First-principles data

Q: What does CCSD(T)//ωB97X-D3(BJ) give for the gas-phase dissociation As(O)H2 → As(O)H + H (remark: not checked against measurements)?
A: The BDE at 0 K is 1.53 eV.

Q: What does CCSD(T)//ωB97X-D3(BJ) give for H atom loss from gaseous SO2H2 to form HSO2 (remark: not checked against measurements)?
A: The BDE at 0 K is 3.01 eV.

Q: What does PBE0-D3(BJ)//ωB97X-D3(BJ) give for O atom loss from gaseous InO2 to form InO (remark: not checked against measurements)?
A: The BDE at 0 K is 2.32 eV.

Task: estimate the r2SCAN-D4//ωB97X-D3(BJ) result for the gas-phase dissociation In(NH2) → In + NH2 (remark: not checked against measurements).
Answer: BDE at 0 K 2.93 eV

Q: What does ωB97M-V//ωB97X-D3(BJ) give for the gas-phase dissociation W(NtBu)2(NMe2) → W(NtBu)(NMe2) + NtBu (remark: not checked against measurements; a ground state's spin is unsure)?
A: The BDE at 0 K is 5.77 eV.

Q: What does B2GP-PLYP-D3(BJ)//ωB97X-D3(BJ) give for the gas-phase dissociation SnCl2(NEt2) → SnCl(NEt2) + Cl (remark: not checked against measurements)?
A: The BDE at 0 K is 2.13 eV.

Task: estimate the B2GP-PLYP-D3(BJ)//ωB97X-D3(BJ) result for the gas-phase dissociation ScH(vinyl)2 → ScH(vinyl) + C2H3 (remark: not checked against measurements).
Answer: BDE at 0 K 3.61 eV

Task: estimate the ωB97M-V//ωB97X-D3(BJ) result for the loss of H2O from InCl3(OH2) to give InCl3 in the gas phase (remark: not checked against measurements).
Answer: BDE at 0 K 0.81 eV

Q: What does ωB97M-V//ωB97X-D3(BJ) give for H atom loss from gaseous SnHBr to form SnBr (remark: not checked against measurements)?
A: The BDE at 0 K is 2.49 eV.

Q: What does ωB97M-V//ωB97X-D3(BJ) give for the gas-phase dissociation Nb(NtBu)F2 → NbF2 + NtBu (remark: not checked against measurements)?
A: The BDE at 0 K is 5.08 eV.

Task: estimate the B2GP-PLYP-D3(BJ)//ωB97X-D3(BJ) result for the gas-phase dissociation SiF2(OiPr) → SiF(OiPr) + F (remark: not checked against measurements).
Answer: BDE at 0 K 4.51 eV

Q: What does ωB97M-V//ωB97X-D3(BJ) give for the gas-phase dissociation AlH(NH2) → Al(NH2) + H (remark: not checked against measurements)?
A: The BDE at 0 K is 1.60 eV.

Q: What does CCSD(T)//ωB97X-D3(BJ) give for O atom loss from gaseous VO(OH)3 to form V(OH)3 (remark: not checked against measurements; some of this molecule's thresholds have a large triples correction)?
A: The BDE at 0 K is 6.53 eV.

Q: What does PBE0-D3(BJ)//ωB97X-D3(BJ) give for the gas-phase dissociation SiH2(thf) → SiH2 + THF (thf: tetrahydrofuran) (remark: not checked against measurements)?
A: The BDE at 0 K is 0.99 eV.

Q: What does r2SCAN-D4//ωB97X-D3(BJ) give for the gas-phase dissociation InF(NH2)2 → InF(NH2) + NH2 (remark: not checked against measurements)?
A: The BDE at 0 K is 2.69 eV.

Task: estimate the ωB97M-V//ωB97X-D3(BJ) result for the loss of OH from GeF(OH)2 to give GeF(OH) in the gas phase (remark: not checked against measurements).
Answer: BDE at 0 K 1.88 eV

Q: What does B2GP-PLYP-D3(BJ)//ωB97X-D3(BJ) give for the gas-phase dissociation PMe2 → PMe + CH3 (remark: not checked against measurements)?
A: The BDE at 0 K is 2.81 eV.

Q: What does CCSD(T)//ωB97X-D3(BJ) give for the loss of OH from TeO2(OH) to give TeO2 in the gas phase (remark: not checked against measurements)?
A: The BDE at 0 K is 1.41 eV.

Q: What does ωB97M-V//ωB97X-D3(BJ) give for the gas-phase dissociation Ta(tBu)Cl4 → TaCl4 + tBu (remark: not checked against measurements)?
A: The BDE at 0 K is 1.84 eV.

Task: estimate the ωB97M-V//ωB97X-D3(BJ) result for the gas-phase dissociation InMe2(NH2) → InMe(NH2) + CH3 (remark: not checked against measurements).
Answer: BDE at 0 K 2.78 eV

Q: What does r2SCAN-D4//ωB97X-D3(BJ) give for the gas-phase dissociation MoO2Cl(NMe2) → MoO2(NMe2) + Cl (remark: not checked against measurements)?
A: The BDE at 0 K is 4.48 eV.

Q: What does CCSD(T)//ωB97X-D3(BJ) give for the gas-phase dissociation GeMe2I2 → GeMeI2 + CH3 (remark: not checked against measurements)?
A: The BDE at 0 K is 3.23 eV.

Task: estimate the ωB97M-V//ωB97X-D3(BJ) result for the gas-phase dissociation ZnH(vinyl) → ZnH + C2H3 (remark: not checked against measurements).
Answer: BDE at 0 K 3.46 eV

Q: What does PBE0-D3(BJ)//ωB97X-D3(BJ) give for the gas-phase dissociation CrO2Br → CrOBr + O (remark: not checked against measurements; the double hybrid and the other functionals disagree)?
A: The BDE at 0 K is 4.22 eV.